Calculated properties

Compound & Space group & System & Method & Remark & Result \\
\hline
CaS2O6 & R3 & - & SevenNet-0+D3(BJ) (machine-learned potential) & - & modulus of rigidity (Hill average) 8.64 GPa; Young's modulus (Voigt–Reuss–Hill average) 21.78 GPa; C11 33.16 GPa; C12 15.44 GPa; C13 1.81 GPa; C33 33.52 GPa \\
K$_{3}$LaTb$_{2}$S$_{6}$ & C2/m & - & PBEsol & - & net magnetization 1.00 μ_B/atom \\
HgCd$_{2}$S$_{2}$Se & R3m & - & PET-OMAD-S (machine-learned potential) & without LO-TO splitting & highest phonon wavenumber at q = 0 (without LO–TO splitting) 276 cm-1 \\
HfTaV & Imma & - & r²SCAN & - & density of states N(E) averaged over approximately E$_{F}$ ± 0.2 eV 2.073 states/eV per atom; orientationally averaged unscreened plasma frequency 3.630 eV; product of resistivity and electron mean free path, averaged over directions 7.936 10⁻¹⁶ Ω m² \\
Ti$_{2}$NbSb & Ama2 & - & PBEsol & - & lowest Γ-point phonon frequency excluding acoustic modes (imaginary reported as negative) 97.05 cm-1 \\
B4AlP3As2 & R3m & - & PBEsol & - & density of states N(E) averaged over approximately E$_{F}$ ± 0.2 eV 0.074 states/eV per atom; modulus of rigidity (Hill average) 89.83 GPa; Young's modulus (Voigt–Reuss–Hill average) 218.3 GPa; C11 249.9 GPa; C12 43.89 GPa; C13 63.59 GPa \\
ordered Zn$_{0.75}$Cd$_{0.25}$CN$_{2}$ & R$\bar{3}$m & - & PBEsol & - & harmonic mean of the directional hole effective masses 0.734 mₑ; modulus of rigidity (Hill average) 30.71 GPa; Young's modulus (Voigt–Reuss–Hill average) 84.60 GPa; C11 146.2 GPa; C12 67.56 GPa; C13 84.06 GPa \\
Sn$_{2}$TiS$_{3}$Se$_{3}$ & P3m1 & - & HSE06 & - & computed band gap E$_{g}$ 1.04 eV \\
NaAlPo$_{2}$ & I4/mcm & - & PET-MAD-S 1.6 (machine-learned potential) & - & C44 11.14 GPa; Poisson's ratio ν$_{H}$ in the Hill approximation 0.334 \\
MgScPtAu & F$\bar{4}$3m & - & HSE06 & - & density of states N(E) averaged over approximately E$_{F}$ ± 0.2 eV 0.409 states/eV per atom; average v$_{F}$ 9.319 10⁵ m/s \\
H$_{5}$NBr$_{2}$ & Imm2 & in the H$_{5}$NCl$_{2}$ lattice & HSE06+D3 & - & computed band gap E$_{g}$ 5.96 eV \\
ordered Ga$_{0.5}$Al$_{0.5}$BSb$_{2}$ & Amm2 & - & r²SCAN & - & E$_{form}$ 0.22 eV/atom \\
Ti$_{3}$Pd & Cmcm & - & r²SCAN & - & mean atomic volume 16.3 Å³/atom \\
B$_{2}$PSb & R3m & under biaxial strain of +1.5% in the (11$\bar{2}$0) plane & r²SCAN & - & out-of-plane strain normal to (11$\bar{2}$0) -0.428 % \\
MgB$_{2}$GeO$_{6}$ & R$\bar{3}$ & under biaxial strain of +1.5% in the (11$\bar{2}$0) plane & HSE06 & - & computed band gap E$_{g}$ 6.47 eV \\
titanium arsenide (TiAs) & P$\bar{6}$m2 & under biaxial strain of -3% in the (0001) plane, other dimensions fixed & PBEsol & - & net magnetization 0.33 μ_B/atom \\
CuInSTe & I212121 & - & MACE-MPA-0+D3(BJ) (machine-learned potential) & - & lowest Γ-point phonon frequency excluding acoustic modes (imaginary reported as negative) 53.24 cm-1 \\
SrMgSe$_{2}$ & R3m & - & TASK & - & computed band gap E$_{g}$ 3.78 eV \\
AlB$_{2}$P$_{2}$Sb & P3m1 & - & SevenNet-l3i5 (machine-learned potential) & - & mean atomic volume 16.3 Å³/atom \\
Cu$_{3}$Zn$_{2}$Al & Cmmm & in the Au$_{3}$Zn$_{2}$Al lattice & PET-OMAD-S (machine-learned potential) & without LO-TO splitting & highest phonon wavenumber at q = 0 (without LO–TO splitting) 197 cm-1 \\
Li$_{2}$CdSnSe$_{2}$Te$_{2}$ & C2 & - & PBEsol & - & bulk elastic modulus 31 GPa \\
ordered MoIn$_{0.5}$Ga$_{0.5}$O$_{4}$ & Imm2 & - & PBEsol & - & mean atomic volume 11.3 Å³/atom \\
Hf$_{2}$CS & R3m & - & HSE06 & - & computed band gap E$_{g}$ 0.00 eV \\
AgCuTlInTe$_{4}$ & I$\bar{4}$ & - & PET-OMat-S (machine-learned potential) & - & C44 21.34 GPa; Poisson's ratio ν$_{H}$ in the Hill approximation 0.324; isotropic aggregate V$_{P}$ 3.020 km/s; v$_{t}$ (polycrystal) 1.542 km/s; Θ$_{D}$ (elastic) 159.3 K \\